Formula  Space group  System  Functional  Remark  Result
Ru₃Rh  P6₃/mmc  Cu atom occupying a Ru lattice site, 1/18 substitution  r²SCAN+rVV10  -  substitution energy E_sub 0.67 eV
AgCu₄Zn₅(101) surface  P4/mmm  11.2 Å thick film  vdW-DF3-opt1  -  work function Φ 4.62 eV
MoSSe  R3m  2D sheet, number of layers: 1  LDA  doubtful  hole eff. mass (directional harmonic avg.) 0.643 m₀
Ni2TeSe3  R-3m  sheet, 1 layer  r²SCAN+D3(BJ)  -  ⟨d_NN⟩ 2.400 Å; vertical distance between the top and bottom atoms 3.040 Å; lattice parameter along the a axis 7.064 Å